When a neutral O vacancy in Ca4Al6O13 (I-43m) (site 2a at 0 0 0, O-rich) is calculated with r2SCAN, the formation energy before relaxation is 6.43 eV and the total magnetic moment change ΔM is 0.0 μ_B.

We ran r²SCAN with HSE06 band edges on P vacancy in Li3P7 (P212121) (site 4a at 0.03 0.94 0.57, in the growth that favours it most) (remark: further charges may be stable) and found that its formation energy at the VBM for charge state +3 is 1.10 eV, its formation energy at the VBM for charge state +2 is 1.24 eV, its formation energy at the VBM for charge state +1 is 0.79 eV, its formation energy at the VBM for charge state 0 is 2.07 eV, its formation energy at the VBM for charge state -1 is 3.32 eV and its formation energy at the VBM for charge state -2 is 5.01 eV.